## MnPtSe₄ (C2/m), substitutional Cr impurity at the Mn site (CrMn), substituted fraction x = 1/6
r²SCAN+rVV10 results
remark: not the ground state
lattice constant b: 3.666 Å
lattice constant c: 6.315 Å
mean distance from the doped site to its 6 nearest neighbours: 2.518 Å
change in volume per atom: 0.581 %